Calculated properties

hexagonal BiSe4Ta (P-6m2), (0001) in-plane biaxial strain of +1.5%, no out-of-plane cell relaxation by PBE+D3(BJ) => average nearest-neighbour interatomic distance 2.762 Å, smallest first-neighbour distance of bismuth 2.881 Å, largest Bi–ligand distance in the first coordination shell 2.881 Å
Sn2P (I41/amd), +2.25% biaxial strain in the (001) plane, other dimensions held by PBEsol => average nearest-neighbour interatomic distance 2.746 Å, smallest first-neighbour distance of tin 2.746 Å, largest Sn–ligand distance in the first coordination shell 3.101 Å
tetragonal ordered Hf0.5Zr0.5N (P4/nmm), sheared by +1.2% between the [100] and [001] axes by PBEsol => average nearest-neighbour interatomic distance 2.234 Å, smallest first-neighbour distance of zirconium 2.263 Å, largest Zr–ligand distance in the first coordination shell 2.301 Å
wurtzite InN (P63mc), -1.5% uniaxial strain along [0001], other dimensions held by PBEsol => average nearest-neighbour interatomic distance 2.144 Å, smallest first-neighbour distance of nitrogen 2.144 Å, largest N–ligand distance in the first coordination shell 2.149 Å
rock-salt ZnO (Fm-3m) by PBE+D3(BJ) (remark: doubtful) => average nearest-neighbour interatomic distance 2.145 Å, average distance from the Zn site to its 2 nearest neighbors 2.145 Å
monoclinic CSi6Sn5 (Cm), uniaxially strained by +2.4% along [100], zero transverse strain by PBE => average nearest-neighbour interatomic distance 2.366 Å, smallest first-neighbour distance of tin 2.347 Å, largest Sn–ligand distance in the first coordination shell 3.325 Å
monoclinic CaCd2Cl8Mg (P2/m), sheared by +1.12% between the [010] and [100] axes by PBE+D3(BJ) => average nearest-neighbour interatomic distance 2.604 Å, smallest first-neighbour distance of cadmium 2.642 Å, largest Cd–ligand distance in the first coordination shell 2.677 Å
trigonal AlInSeTe (P3m1), cell parameters taken from InGaSeTe by rev-vdW-DF2 => average nearest-neighbour interatomic distance 2.664 Å, average distance from the Al site to its 4 nearest neighbors 2.636 Å
Ba2TiSnO6 (Pmm2), +1.5% biaxial strain in the (001) plane, other dimensions held by PBE => average nearest-neighbour interatomic distance 2.163 Å, smallest first-neighbour distance of titanium 1.807 Å, largest Ti–ligand distance in the first coordination shell 2.088 Å
monoclinic O6Si2Sn (C2), (100) in-plane biaxial strain of +2.4%, no out-of-plane cell relaxation by PBEsol => average nearest-neighbour interatomic distance 1.664 Å, smallest first-neighbour distance of oxygen 1.628 Å, largest O–ligand distance in the first coordination shell 1.636 Å
monoclinic GeO4PbRb2 (C2), cell parameters taken from Cs2PbGeO4 by r2SCAN => average nearest-neighbour interatomic distance 2.156 Å, average distance from the Rb site to its 4 nearest neighbors 3.050 Å
orthorhombic Cd5Ga3 (Pmmm), cell parameters taken from In5Ga3 by PBEsol => average nearest-neighbour interatomic distance 3.115 Å, average distance from the Cd site to its 12 nearest neighbors 3.197 Å
orthorhombic ordered NiGe0.5Si0.5 (Pmn21), uniaxially strained by +1.5% along [001], zero transverse strain by PBEsol => average nearest-neighbour interatomic distance 2.302 Å, smallest first-neighbour distance of nickel 2.264 Å, largest Ni–ligand distance in the first coordination shell 2.822 Å
trigonal C2CrMo (P-3m1), cell parameters taken from MoVC2 by PBEsol => average nearest-neighbour interatomic distance 2.118 Å, average distance from the Cr site to its 6 nearest neighbors 2.089 Å
ordered MoS1.5Se0.5, 2D form by PBEsol => average nearest-neighbour interatomic distance 2.409 Å, vertical distance between the top and bottom atoms 3.272 Å, cell parameter a 3.171 Å, unit-cell parameter b 5.488 Å, average distance from the Mo site to its 6 nearest neighbors 2.422 Å
tetragonal LaMgSi (I41md), cell parameters taken from LaAlSi by LDA => average nearest-neighbour interatomic distance 2.687 Å, average distance from the Mg site to its 3 nearest neighbors 2.437 Å
orthorhombic diruthenium trisilicide, sheared by +3.6% between the [001] and [100] axes by PBEsol => average nearest-neighbour interatomic distance 2.346 Å, smallest first-neighbour distance of silicon 2.310 Å, largest Si–ligand distance in the first coordination shell 2.844 Å
Ti3Pd4NiSi8 (Pm), -1.5% uniaxial strain along [100], other dimensions held by PBE => average nearest-neighbour interatomic distance 2.421 Å, smallest first-neighbour distance of silicon 2.331 Å, largest Si–ligand distance in the first coordination shell 2.996 Å
WRe2S6, sheet by PBE => average nearest-neighbour interatomic distance 2.385 Å, vertical distance between the top and bottom atoms 3.263 Å, cell parameter a 3.087 Å, unit-cell parameter b 17.26 Å, average distance from the Re site to its 6 nearest neighbors 2.404 Å
orthorhombic ordered Zr0.75Ti0.25N (Pmmm), (010) in-plane biaxial strain of +1.6%, no out-of-plane cell relaxation by PBE => average nearest-neighbour interatomic distance 2.262 Å, smallest first-neighbour distance of zirconium 2.265 Å, largest Zr–ligand distance in the first coordination shell 2.337 Å
tetragonal NbO6Sr2Ti (P4/mmm), sheared by +6.75% between the [110] and [001] axes by LDA => average nearest-neighbour interatomic distance 2.095 Å, smallest first-neighbour distance of oxygen 1.947 Å, largest O–ligand distance in the first coordination shell 1.981 Å
tetragonal As2Ba3CaO (P4/mmm), cell parameters taken from Ba3CaP2O by PBE => average nearest-neighbour interatomic distance 2.716 Å, average distance from the As site to its first coordination shell 2.707 Å
hexagonal AuSn (P63mc), cell parameters taken from SnGe by PBEsol => average nearest-neighbour interatomic distance 2.643 Å, average distance from the Au site to its 4 nearest neighbors 2.646 Å
monoclinic S2Se2SiSn (P2/m), cell parameters taken from SnGeS2Se2 by PBE+D3(BJ) => average nearest-neighbour interatomic distance 2.448 Å, average distance from the Si site to its 6 nearest neighbors 2.467 Å
rhombohedral NaPF6 (sodium hexafluorophosphate) (R-3), cell parameters taken from NaAsF6 by PBEsol => average nearest-neighbour interatomic distance 1.717 Å, average distance from the P site to its 6 nearest neighbors 1.629 Å
cubic ordered Sn0.5Si0.5O2 (F-43m), cell parameters taken from GeSiO4 by PBEsol => average nearest-neighbour interatomic distance 1.576 Å, average distance from the Sn site to its 4 nearest neighbors 1.798 Å
rhombohedral Se10SnTa4 (R3m), (0001) in-plane biaxial strain of +2.4%, no out-of-plane cell relaxation by PBE+D3(BJ) => average nearest-neighbour interatomic distance 2.646 Å, smallest first-neighbour distance of selenium 2.626 Å, largest Se–ligand distance in the first coordination shell 2.715 Å
trigonal ordered WS1.5Te0.5 (P3m1), uniaxially strained by -3.6% along [1-100], zero transverse strain by PBE+D3(BJ) => average nearest-neighbour interatomic distance 2.440 Å, smallest first-neighbour distance of tungsten 2.382 Å, largest W–ligand distance in the first coordination shell 2.711 Å
rutile zinc difluoride, uniaxially strained by +1.6% along [100], zero transverse strain by PBEsol => average nearest-neighbour interatomic distance 2.048 Å, smallest first-neighbour distance of fluorine 2.048 Å, largest F–ligand distance in the first coordination shell 2.049 Å
MgCu2-type BaPd2, cell parameters taken from BaRh2 by PBEsol => average nearest-neighbour interatomic distance 2.902 Å, average distance from the Pd site to its 6 nearest neighbors 2.744 Å
Mn4Bi3As (P-6m2), on the lattice of Mn4Sb3As by PBE => average nearest-neighbour interatomic distance 2.645 Å, average distance from the Bi site to its 6 nearest neighbors 2.718 Å
trigonal Cu2InO4Sc (P-3m1), (0001) in-plane biaxial strain of +2%, no out-of-plane cell relaxation by PBEsol => average nearest-neighbour interatomic distance 1.911 Å, smallest first-neighbour distance of scandium 2.151 Å, largest Sc–ligand distance in the first coordination shell 2.151 Å